DFT results

* monoclinic Cl₅Cs₃ISc (P2₁/m): r²SCAN+rVV10 volume 37.0 Å³ per atom
* orthorhombic InK₂NaO₃ (Cmme): r2SCAN volume 18.3 Å³ per atom